Calculated properties

With DD-PBE0 on HSE06 geometries, we obtain for the (Ti_Hf + Zr_Hf) complex in ferroelectric orthorhombic hafnium oxide (charge -1, spin 1/2, about C1 symmetry, nucleus: Zr with 7 O at 2.04 to 2.30 Å, part of the defect, 3.73 Å from the atom with the most spin) (remark: the electron may be partly the host's own) a net spin within the atom's Voronoi cell of 0.005 electrons.